DFT results

At the HSE06 on r2SCAN geometries level, As_Si substitutional defect at a 90° Shockley partial with C core in silicon carbide (space group F-43m) (Burgers vector 1/6⟨112⟩, line along ⟨110⟩, glide plane (111), core structure: glide set, with the double-period reconstruction, one defect per 12.3 Å of line) (remark: the same calculation in r2SCAN missed its lab check in Si) shows a binding energy to the dislocation (positive = attractive) at a Fermi level 0.55 eV above the VBM of 0.25 eV and a binding energy to the dislocation (positive = attractive) at a Fermi level 2.23 eV above the VBM of 0.25 eV.